DFT results

| Crystal | Case | Functional | Remark | Ns↑ − Ns↓ in the atom's PAW sphere [electrons] | p-orbital spin population in the atom's PAW sphere [electrons] | Spin-up minus spin-down d occupation in the atom's PAW sphere [electrons] |
|---|---|---|---|---|---|---|
| underdense amorphous InGaZnO4 of density 4.75 g/cm³ | Ga atom (neighbours O at 1.85, 1.85, 1.87 and 1.88 Å; nearest metal In at 3.06 Å; 3.54 Å from the defect) at an O vacancy holding one H (charge 0; as H on metal; the missing O was bonded to 2 In and 1 Ga; nearest metals Ga at 1.7 Å, In at 2.7 Å, Zn at 3.3 Å, Ga at 3.3 Å and In at 3.4 Å) | LAK on r2SCAN geometries | a learned potential made the glass | 0.004 | 0.000 | 0.002 |